Computed values

According to r2SCAN, tellurite (tellurium(IV) oxide) has a density of 5.50 g/cm³, an energy above competing phases of 33 meV/atom and a cohesive energy of 3.67 eV/atom. Experiment gives it a density of 5.87 g/cm³ (β). Experiment gives TeO2 (P41212) a cohesive energy of 3.57 eV per atom (heats of formation).

At the r2SCAN+rVV10 level, NiPdS3 in P21/m shows a magnetic moment of 0.00 μB/atom.

According to r2SCAN+U, FGaO4V2 in C2/m has a magnetic moment of 0.00 μB/atom.

At the HSE06, of the electrons alone, at long wavelengths level, lead titanium oxide in Cmcm shows a refractive index of 2.516 and a birefringence of 0.099. As measured, PbTiO3 (tetragonal, P4mm) has a refractive index of 2.75 (at 589 nm).

According to r2SCAN, the (10-17) surface of NaTa3Ir3CuSn2Sb2 in R3m (remark: may be polar) has a surface energy of 1.74 J/m2.

According to r2SCAN+rVV10, a (310)-oriented ordered Cd0.75Zn0.25Se surface in P-43m (remark: perhaps lowered by a distortion) has a surface energy of 0.62 J/m2.

At the r2SCAN level, vanadyl trifluoride in I41/a shows a formation energy of -2.86 eV/atom.

According to r2SCAN+U, copper metagermanate in R-3 has a density of 3.58 g/cm³ and an energy above competing phases of 42 meV/atom. As measured, CuGeO3 (Pmma) has a density of 5.11 g/cm³.

At the r2SCAN level, AcTaO4 in I41/a shows a density of 8.54 g/cm³, an energy above competing phases of 29 meV/atom and a cohesive energy of 7.28 eV/atom.

At the HSE06 level, ordered Ga0.25Al0.75N in I-42m shows a magnetic moment of 0.00 μB/atom.

At the r2SCAN level, the (0001) surface of SrCu2Be in R-3m shows a work function of 2.55 eV.

According to r2SCAN, LiAu2Sn in Fm-3m has a root-mean-square Fermi velocity of 11.30 10⁵ m/s, a plasma frequency along a of 7.01 eV, a plasma frequency along b of 7.01 eV and a plasma frequency along c of 7.01 eV.

At the PBEsol, with HSE06's band energies level, LiNbO3-type zinc tin trioxide (carriers: electrons) shows an acoustic phonons' share of the electrons' resistance, to the nearest 5% of 5 % and an electrons' density-of-states mass on HSE06's bands of 0.24 mₑ.

At the r2SCAN level, a (110)-oriented HMgPt surface in P4/mmm shows a surface energy of 0.91 J/m2.

At the r2SCAN level, AsIn4Se3 in Pm-3m shows a magnetic moment of 0.00 μB/atom.

According to r2SCAN+rVV10, MgTe9 in C2 has a shear modulus of 14 GPa and a Young's modulus of 36 GPa.